crystal & symmetry & system & theory & result & observed \\
\hline
rutile WO₂ & - & (101) facet, d_slab = 7.1 Å & r²SCAN & work function 3.85 eV & WO2 (P21/c): work function = 4.95 eV \\
Ni₂CaSiAs & No. 107 & (100) facet, d_slab = 6.0 Å & r²SCAN & density of states within about 0.2 eV of the Fermi energy 0.589 states/eV per atom & - \\